When Ga4Te2SeS in P3m1 ((0001) in-plane biaxial strain of -1.2%) is calculated with PET-MAD-S 1.6+D3(BJ) (machine-learned potential), the E_strain is 2.683 meV per atom and the mean biaxial stress (tension positive) is -1.340 GPa.

We ran MACE-MPA-0 (machine-learned potential) on In2CS in P3m1 ((0001) in-plane biaxial strain of -1%) and found that its E_strain is 1.566 meV per atom and its mean biaxial stress (tension positive) is -1.227 GPa.

We ran rigid-ion Morse (force field) on ordered Ge0.25Si0.75O2 in C2 ((001) in-plane biaxial strain of -0.8%) and found that its E_strain is 0.246 meV per atom and its mean biaxial stress (tension positive) is -0.358 GPa.

We ran PET-OMAD-S (machine-learned potential) on YSc2InN4 in Cm (+1.5% [100] uniaxial strain) and found that its E_strain is 2.509 meV per atom and its applied uniaxial stress (σ > 0 for tension) is 4.357 GPa.

We ran r2SCAN on Y2BiO2 in I4/mmm ((001) in-plane biaxial strain of +1.5%) and found that its E_strain is 5.366 meV per atom and its mean biaxial stress (tension positive) is 2.754 GPa.

When ordered W0.75Mo0.25Fe2 in P3m1 ((10-10) in-plane biaxial strain of -1%) is calculated with EAM (force field), the E_strain is 3.227 meV per atom and the mean biaxial stress (tension positive) is -4.048 GPa.

When Sr3HfTi2O9 in P4/mmm ((001) in-plane biaxial strain of +1%) is calculated with PBE, the E_strain is 2.676 meV per atom and the mean biaxial stress (tension positive) is 3.411 GPa.

We ran MACE-MPA-0+D3(BJ) (machine-learned potential) on ZrTi5N4O6 in Cm ((001) in-plane biaxial strain of +0.5%) and found that its E_strain is 0.622 meV per atom and its mean biaxial stress (tension positive) is 1.656 GPa.